KB₆ (Pm3̄m, No. 221)
functional: DFT (PBEsol)
density of states within about 0.2 eV of the Fermi level: 0.244 states/eV per atom
shear modulus (Hill average): 103.9 GPa
Young's modulus (Hill average): 248.9 GPa
elastic constant C11: 344.3 GPa
elastic constant C12: 33.53 GPa
elastic constant C44: 78.97 GPa

CoAgBi₆ (R3̄, No. 148), with the lattice vectors of CoAgSn₆
functional: DFT (PBEsol)
density of states within about 0.2 eV of the Fermi level: 0.649 states/eV per atom

CdZn₂BiSb (P3̄m1, No. 164)
functional: DFT (PBEsol)
density of states within about 0.2 eV of the Fermi level: 0.338 states/eV per atom

Hf₂Zr₃N₄ (P3̄m1, No. 164)
functional: TPSS
remark: doubtful
density of states within about 0.2 eV of the Fermi level: 0.451 states/eV per atom

Pd₂BiTe (P6̄m2, No. 187), uniaxial [11̄00] strain of +1.2%
functional: hybrid DFT (HSE06)
density of states within about 0.2 eV of the Fermi level: 0.385 states/eV per atom
mean Fermi velocity: 6.544 10⁵ m/s
energy relative to the unstrained cell: 0.389 meV/atom
uniaxial stress, positive in tension: 0.587 GPa

simple cubic Si, ε_biax = +2.25% in the (001) plane, all other strains zero
functional: DFT (LDA)
density of states within about 0.2 eV of the Fermi level: 0.444 states/eV per atom
mean Fermi velocity: 12.95 10⁵ m/s

InBi (P6̄m2, No. 187), +2% [0001] uniaxial strain, lateral dimensions fixed
functional: r2SCAN+D3(BJ)
remark: doubtful: the k-mesh, or the interpolation on it, may be too coarse
density of states within about 0.2 eV of the Fermi level: 0.502 states/eV per atom
energy relative to the unstrained cell: 1.025 meV/atom
uniaxial stress, positive in tension: 1.556 GPa

CoAgAl₆ (P6̄m2, No. 187)
functional: SCAN
density of states within about 0.2 eV of the Fermi level: 0.489 states/eV per atom

Fe2PtB2 (P4/mbm), on the lattice of Fe2NiB2
functional: DFT (r2SCAN)
density of states within about 0.2 eV of the Fermi level: 0.437 states/eV per atom
spin polarisation near the Fermi level: -20.69 %
largest spin moment on one atom: 2.154 μB

Heusler LuNi₂Sn (Fm3̄m, No. 225), with the lattice vectors of UNi₂Sn
functional: DFT (r2SCAN)
density of states within about 0.2 eV of the Fermi level: 0.626 states/eV per atom
mean Fermi velocity: 4.059 10⁵ m/s
largest spin moment on one atom: 0.000 μB

Nb₂Mo₂CN₃ (P3m1, No. 156), 3 GPa
functional: DFT (LDA)
density of states within about 0.2 eV of the Fermi level: 0.414 states/eV per atom

Hf₂IrRhPd₂Ga₂ (P4̄m2, No. 115)
functional: hybrid DFT (HSE06)
density of states within about 0.2 eV of the Fermi level: 0.421 states/eV per atom

MoPt2-type VNi₂
functional: WC
density of states within about 0.2 eV of the Fermi level: 0.854 states/eV per atom
mean Fermi velocity: 3.482 10⁵ m/s

AlB2-type VB₂ (P6/mmm, No. 191), (0001) in-plane biaxial strain of -2.4%
functional: DFT (LDA)
density of states within about 0.2 eV of the Fermi level: 0.398 states/eV per atom
mean Fermi velocity: 5.071 10⁵ m/s
energy relative to the unstrained cell: 22.35 meV/atom
mean in-plane stress, positive in tension: -20.58 GPa

Fe₅Te₄ (I4/m, No. 87)
functional: hybrid DFT (HSE06)
density of states within about 0.2 eV of the Fermi level: 0.217 states/eV per atom
spin polarisation near the Fermi level: 54.24 %
largest spin moment on one atom: 2.979 μB

Nb₂MoS₂Se₄ (P3m1, No. 156), uniaxial [112̄0] strain of +1.2%
functional: MS-PBEl
density of states within about 0.2 eV of the Fermi level: 0.566 states/eV per atom

ScHfSn (P4/nmm, No. 129)
functional: DFT (PBEsol)
density of states within about 0.2 eV of the Fermi level: 0.666 states/eV per atom

Ir₃Ni₃Ge₂Si₂ (Cm, No. 8)
functional: DFT (LDA)
density of states within about 0.2 eV of the Fermi level: 0.594 states/eV per atom

Ti (P6/mmm, No. 191), uniaxial [0001] strain of +0.5%
functional: rMS-RPBEl
remark: doubtful: the average over energy may be far from the value at the Fermi level itself, and can even change the other way
density of states within about 0.2 eV of the Fermi level: 0.874 states/eV per atom

AgSn (Cmcm, No. 63)
functional: DFT (LDA)
density of states within about 0.2 eV of the Fermi level: 0.351 states/eV per atom
mean Fermi velocity: 10.60 10⁵ m/s

Fe₂Al₂Si (P3̄m1, No. 164)
functional: DFT (PBEsol)
density of states within about 0.2 eV of the Fermi level: 0.803 states/eV per atom
shear modulus (Hill average): 80.29 GPa
Young's modulus (Hill average): 208.2 GPa
elastic constant C11: 287.1 GPa
elastic constant C12: 156.7 GPa
elastic constant C13: 82.33 GPa

Ru₂Co₅ (R3̄m, No. 166)
functional: DFT (PBEsol)
density of states within about 0.2 eV of the Fermi level: 1.244 states/eV per atom
spin polarisation near the Fermi level: -37.70 %
largest spin moment on one atom: 1.720 μB

A15 Cr₃Pt
functional: rSCAN
density of states within about 0.2 eV of the Fermi level: 1.415 states/eV per atom

Zr₃Ni (Pm3̄n, No. 223)
functional: OFR2
density of states within about 0.2 eV of the Fermi level: 1.272 states/eV per atom

CsTiI3 (P63/mmc), +2% biaxial strain in the (10-10) plane
functional: DFT (LDA)
density of states within about 0.2 eV of the Fermi level: 0.888 states/eV per atom
spin polarisation near the Fermi level: 84.16 %
largest spin moment on one atom: 1.204 μB

Ir5Ag (P4/mmm)
functional: WC
density of states within about 0.2 eV of the Fermi level: 0.918 states/eV per atom

CsNaMgPb (Ama2, No. 40), uniaxial [001] strain of -1.5%
functional: hybrid DFT (HSE06)
remark: doubtful: the average over energy may be far from the value at the Fermi level itself, and can even change the other way
density of states within about 0.2 eV of the Fermi level: 0.186 states/eV per atom

Hf₂GaC (R3m, No. 160)
functional: r2SCAN+SOC
density of states within about 0.2 eV of the Fermi level: 0.243 states/eV per atom
mean Fermi velocity: 6.382 10⁵ m/s

Nb2V3Mo (R-3m), -3% biaxial strain in the (0001) plane, other dimensions held
functional: hybrid DFT (HSE06)
remark: doubtful: the average over energy may be far from the value at the Fermi level itself, and can even change the other way
density of states within about 0.2 eV of the Fermi level: 0.355 states/eV per atom

Nb₃Se₂ (I4/mmm, No. 139), (001) in-plane biaxial strain of +3%
functional: DFT (LDA)
density of states within about 0.2 eV of the Fermi level: 0.516 states/eV per atom

Ta₄Hf₅ (P3̄m1, No. 164)
functional: HSE12s
density of states within about 0.2 eV of the Fermi level: 0.964 states/eV per atom

KSmSe₂ (R3̄m, No. 166)
functional: DFT (PBEsol)
density of states within about 0.2 eV of the Fermi level: 2.278 states/eV per atom
mean Fermi velocity: 0.528 10⁵ m/s
spin polarisation near the Fermi level: 99.98 %
largest spin moment on one atom: 5.205 μB